Simulation summary

At the HSE06 level, a Si dangling bond (backed by three Si, a centre of the Pb family) near the interface of SiO2 on Si(110) (0.9 Å into the Si from interface 2) (remark: one site in one model; shallow levels aren't counted) shows a most stable defect charge state with the Fermi energy at the top of the silicon valence band of 1 e and an equilibrium charge state at EF = EC in Si of 0.00 e.